DFT results

SrZrN2 [P4/nmm] by PBE -> net magnetic moment μ 0.00 μB/atom
CsK2Zn3As3 [P63/mcm] by r²SCAN+rVV10 -> net magnetic moment μ 0.00 μB/atom
CaCl2 [Fm-3m] by r²SCAN+rVV10 -> net magnetic moment μ 0.00 μB/atom
LiGaF4 [#143] by r²SCAN -> net magnetic moment μ 0.00 μB/atom
CaBe(BH4)4 [#81] by r²SCAN+rVV10 -> net magnetic moment μ 0.00 μB/atom
Na2AgCl3 [#164] by r²SCAN+rVV10 -> net magnetic moment μ 0.00 μB/atom
CoNi2P [I-4] by PBE -> net magnetic moment μ 0.00 μB/atom
Pb2MnO2(AsO4) [P21/m] by r²SCAN+rVV10 -> net magnetic moment μ 0.00 μB/atom
Co2VO5 [Cc] by r²SCAN -> net magnetic moment μ 0.00 μB/atom
Rb2RhH5 [#63] by r²SCAN -> net magnetic moment μ 0.00 μB/atom
Sb2(NH3)NH2Cl11 [#1] by r²SCAN+D3 -> net magnetic moment μ 0.00 μB/atom
Li5EuPb2 [P4/mmm] by r²SCAN -> net magnetic moment μ 0.00 μB/atom